Simulation summary

* α-cristobalite SiO2(101) with 4.9 single silanols per nm², after adding 2.5 HF per nm², one impact of a neutral 50 eV Ar atom, incident along the normal, on a line that passes 1.30 Å from O 1.1 Å below the top and 0.26 Å from Si 2.1 Å below the top, slab at 0 K: r2SCAN molecular dynamics (remark: one trajectory, not a mean) Ar projectile depth at deepest penetration (from the topmost host atom, positive downward) 1.08 angstrom, smallest projectile–F internuclear distance during the collision 3.03 angstrom, smallest projectile–H internuclear distance during the collision 2.21 angstrom, smallest projectile–O internuclear distance during the collision 1.67 angstrom, smallest projectile–Si internuclear distance during the collision 1.42 angstrom, energy of the most energetic Si recoil in the target 10.92 eV
* (2×1)-reconstructed germanium (100) surface with one chlorine atom bonded to each dimer atom, one impact of a neutral 25 eV Ar atom, incident along the surface normal, on a trajectory passing 0.90 Å from the Cl atom 2.0 Å above the top and 0.65 Å from the Ge atom at the top, substrate at 0 K: r2SCAN molecular dynamics (remark: one trajectory, not a mean) Ar projectile depth at deepest penetration (from the topmost host atom, positive downward) -1.05 angstrom, smallest projectile–Cl internuclear distance during the collision 1.71 angstrom, smallest projectile–Ge internuclear distance during the collision 1.97 angstrom, energy of the most energetic Ge recoil in the target 3.00 eV, energy of the most energetic Cl recoil in the target 13.51 eV
* Si(100)-(2×1), with one H on each dimer atom, after adding 5.1 HF per nm², one impact of a neutral 25 eV Ar atom, 0° incidence (along the normal), aimed 0.1 Å from the top Si atom, passing an H 1.0 Å above the top at 1.17 Å and another H 0.5 Å above the top at 1.29 Å, slab temperature 0 K: r2SCAN molecular dynamics (remark: one trajectory, not a mean) Ar projectile depth at deepest penetration (from the topmost host atom, positive downward) -0.36 angstrom, smallest projectile–H internuclear distance during the collision 2.05 angstrom, smallest projectile–Si internuclear distance during the collision 1.55 angstrom, energy of the most energetic Si recoil in the target 13.04 eV, energy of the most energetic H recoil in the target 2.35 eV, energy of the most energetic F recoil in the target 0.46 eV